Q: What does r2SCAN give for an O atom (bonded to 1 In and 3 Zn at 1.94 to 2.15 Å) in amorphous oxide of In and Zn in the atomic ratio 1:2 (defect-free, quenched sample 3) (remark: such values missed their lab check; a learned potential made the glass)?
A: The nuclear quadrupole coupling constant C_Q of ¹⁷O is -2.35 MHz and the quadrupolar asymmetry is 0.59.

Q: What does harmonic transition-state theory on RPBE//rev-vdW-DF2 give for the elementary step Al(CH₃CH(CH₂)CH₃)2* + RuF₅* → Al(CH₃CH(CH₂)CH₃)2F* + RuF₄* on RuAl(110) with mixed Al/Ru termination (remark: a lower minimum lies just before the saddle)?
A: The log10 of the forward rate coefficient in s⁻¹ per surface site at 200 °C, for unit coverages of the reactants is 10.6, the log10 of the forward rate coefficient in s⁻¹ per surface site at 300 °C, for unit coverages of the reactants is 11.0 and the log10 of the forward rate coefficient in s⁻¹ per surface site at 400 °C, for unit coverages of the reactants is 11.3.